Calculated properties

Compound; Symmetry; System; Functional; Ionization energy [eV]
(10-10)-oriented GaInS3 surface; R32; slab thickness = 5.5 Å; vdW-DF-cx; 6.27